Calculated properties

r²SCAN+rVV10 predicts that 1L-h-BN contacted by Sn(101) has a unrelaxed work of separation of 0.277 J/m², a spacing of 3.55 Å, a work function of the contact of 4.130 eV and a change of vacuum level on adding the sheet of -0.370 eV.
r²SCAN+rVV10 gives monolayer Bi2Se3 on Ta(110) (remark: the sheet didn't stay whole) a unrelaxed work of separation of 5.344 J/m², a spacing of 1.891 Å, a work function of the contact of 4.917 eV and a change of vacuum level on adding the sheet of 0.185 eV.
r²SCAN+rVV10 gives 1L-PdSe₂ contacted by Cr(110) (remark: the sheet didn't stay whole) a unrelaxed work of separation of 5.043 J/m², a spacing of 1.922 Å, a work function of the contact of 5.120 eV and a change of vacuum level on adding the sheet of 0.163 eV.
r²SCAN+rVV10 predicts that 1L-PtTe₂ contacted by Co(101̄0) has a unrelaxed work of separation of 1.611 J/m², a spacing of 2.126 Å, a work function of the contact of 4.801 eV and a change of vacuum level on adding the sheet of -0.177 eV.